Computed values

Formula & Symmetry & Case & Theory & Remark & Volume [Å³ per atom] \\
\hline
Hg4Mg2SeTe5 & Cm & - & HSE06 & - & 34 \\
Zn$_2$Mg$_2$Sr & C2/m, #12 & - & MACE-MPA-0 (machine-learned potential) & - & 25 \\
Ni$_2$Sc$_4$In$_3$Mg & Amm2, #38 & - & r2SCAN & - & 20 \\
Tl$_2$SbBi & I$\bar{4}$2d, #122 & - & r2SCAN & - & 39 \\
PbGeO$_4$ & I4$_1$md, #109 & - & r2SCAN+rVV10 & - & 12 \\
ordered Mg$_{0.75}$Zn$_{0.25}$Se & P$\bar{4}$3m, #215 & at 10 gigapascals & r2SCAN & - & 22 \\
CoPd2Si6 & P-3m1 & - & PET-OMat-S (machine-learned potential) & doubtful: it relaxed to a cell whose proportions differ from the given one's by over 8% & 15 \\
HfCo5 & Cmmm & - & r2SCAN & - & 12 \\